DFT results

1. gaseous InH2(tBu), name: (tert-butyl)dihydridoindium: B2GP-PLYP-D3(BJ)//ωB97X-D3(BJ) (remark: not checked against measurements) vertical ionization energy 8.51 eV, adiabatic ionization energy 7.52 eV, vertical electron affinity 0.16 eV, adiabatic electron affinity 0.53 eV, anion vertical detachment energy 1.20 eV
2. gaseous Ti(OH)3, name: trihydroxotitanium: r²SCAN-D4//ωB97X-D3(BJ) (remark: not checked against measurements) vertical ionization energy 7.37 eV, adiabatic ionization energy 7.13 eV, adiabatic electron affinity 0.12 eV, anion vertical detachment energy 0.80 eV
3. gaseous CrF3, name: chromium trifluoride: CCSD(T)//ωB97X-D3(BJ) (remark: not checked against measurements; a large triples correction) vertical ionization energy 11.71 eV, adiabatic ionization energy 11.49 eV
4. gaseous Ge(NHMe)4, name: tetrakis(methylamino)germane: PBE0-D3(BJ)//ωB97X-D3(BJ) (remark: not checked against measurements) vertical ionization energy 7.76 eV, adiabatic ionization energy 7.49 eV
5. gaseous BCl2Br, name: bromodichloroborane: CCSD(T)//ωB97X-D3(BJ) vertical ionization energy 11.13 eV, adiabatic ionization energy 10.90 eV
6. gaseous Co(O)H2, name: dihydridooxocobalt: ωB97M-V//ωB97X-D3(BJ) (remark: not checked against measurements; a species has a lower, rearranged form; the neutral has a lower form) vertical ionization energy 9.80 eV
7. gaseous Ti(O)H, name: hydridooxotitanium: B2GP-PLYP-D3(BJ)//ωB97X-D3(BJ) (remark: not checked against measurements) vertical ionization energy 7.77 eV, adiabatic ionization energy 7.45 eV, vertical electron affinity 0.97 eV, adiabatic electron affinity 1.07 eV, anion vertical detachment energy 1.07 eV
8. gaseous GeCl2(OH2), name: aquadichlorogermanium: ωB97M-V//ωB97X-D3(BJ) (remark: not checked against measurements) vertical ionization energy 9.90 eV, adiabatic ionization energy 9.13 eV, adiabatic electron affinity (the anion is in loosely held pieces) 1.31 eV, anion vertical detachment energy (the anion is in loosely held pieces) 2.05 eV
9. gaseous SnMe3F, name: fluorotrimethyltin: r²SCAN-D4//ωB97X-D3(BJ) (remark: not checked against measurements) vertical ionization energy 9.72 eV, adiabatic ionization energy 8.94 eV
10. gaseous PtF2, name: platinum difluoride: B2GP-PLYP-D3(BJ)//ωB97X-D3(BJ) (remark: not checked against measurements) vertical ionization energy 11.50 eV, adiabatic ionization energy 11.42 eV, vertical electron affinity 3.04 eV, adiabatic electron affinity 3.24 eV, anion vertical detachment energy 3.49 eV
11. gaseous Ge(SiH3), name: (silyl)germanium: CCSD(T)//ωB97X-D3(BJ) (remark: not checked against measurements) vertical ionization energy 7.65 eV, adiabatic ionization energy 7.52 eV, vertical electron affinity 1.54 eV, adiabatic electron affinity 1.66 eV, anion vertical detachment energy 1.74 eV
12. gaseous TeCl, name: tellurium monochloride: CCSD(T)//ωB97X-D3(BJ) (remark: not checked against measurements) vertical ionization energy 8.87 eV, adiabatic ionization energy 8.85 eV, vertical electron affinity 2.17 eV, anion vertical detachment energy 2.36 eV
13. gaseous CF2I2, name: difluorodiiodomethane: B2GP-PLYP-D3(BJ)//ωB97X-D3(BJ) vertical ionization energy 9.56 eV
14. gaseous ZnCl(Me-amd), name: chloro(N,N'-dimethylacetamidinato)zinc: PBE0-D3(BJ)//ωB97X-D3(BJ) (remark: not checked against measurements) vertical ionization energy 7.91 eV, adiabatic ionization energy 7.69 eV, adiabatic electron affinity 0.14 eV, anion vertical detachment energy 1.31 eV
15. gaseous CoI3, name: cobalt triiodide: PBE0-D3(BJ)//ωB97X-D3(BJ) (remark: not checked against measurements) vertical ionization energy 8.87 eV, adiabatic ionization energy (the cation is rearranged) 8.63 eV, adiabatic electron affinity 4.25 eV
16. gaseous Ir(chd), name: (1,3-cyclohexadiene)iridium: B2GP-PLYP-D3(BJ)//ωB97X-D3(BJ) (remark: not checked against measurements) vertical ionization energy 6.15 eV, adiabatic ionization energy 5.98 eV, vertical electron affinity 0.48 eV, adiabatic electron affinity 0.65 eV, anion vertical detachment energy 0.72 eV
17. gaseous MoO2ClI, name: chloroiododioxomolybdenum: PBE0-D3(BJ)//ωB97X-D3(BJ) (remark: not checked against measurements) vertical ionization energy 10.34 eV, adiabatic electron affinity 2.73 eV
18. gaseous BMe2(O2CH), name: (formato)dimethylborane: B2GP-PLYP-D3(BJ)//ωB97X-D3(BJ) (remark: not checked against measurements) vertical ionization energy 11.05 eV, adiabatic ionization energy 9.86 eV
19. gaseous Rh(OAc)3, name: tris(acetato)rhodium: ωB97M-V//ωB97X-D3(BJ) (remark: not checked against measurements; far from the other functionals) vertical ionization energy 9.16 eV, adiabatic ionization energy 8.96 eV
20. gaseous YCl2(NHMe), name: dichloro(methylamido)yttrium: PBE0-D3(BJ)//ωB97X-D3(BJ) (remark: not checked against measurements) vertical ionization energy 8.95 eV, adiabatic ionization energy 8.21 eV, vertical electron affinity 0.89 eV, adiabatic electron affinity 1.02 eV, anion vertical detachment energy 1.21 eV
21. gaseous Ta(SiCl3)Cl4, name: tetrachloro(trichlorosilyl)tantalum: ωB97M-V//ωB97X-D3(BJ) (remark: not checked against measurements) vertical ionization energy 9.66 eV, adiabatic ionization energy (the cation is rearranged) 8.13 eV, vertical electron affinity 2.41 eV, adiabatic electron affinity (the anion is rearranged) 3.07 eV, anion vertical detachment energy (the anion is rearranged) 3.62 eV
22. gaseous BH(NMe2), name: (dimethylamido)hydridoboron: PBE0-D3(BJ)//ωB97X-D3(BJ) (remark: not checked against measurements) vertical ionization energy 7.65 eV, adiabatic ionization energy 6.49 eV
23. gaseous GaHEt2, name: diethylhydridogallium: PBE0-D3(BJ)//ωB97X-D3(BJ) vertical ionization energy 8.87 eV
24. gaseous IrH(PF3)3, name: hydridotris(trifluorophosphine)iridium: PBE0-D3(BJ)//ωB97X-D3(BJ) (remark: not checked against measurements) vertical ionization energy 8.90 eV, adiabatic ionization energy 8.30 eV, vertical electron affinity 1.26 eV, adiabatic electron affinity 2.18 eV, anion vertical detachment energy 3.23 eV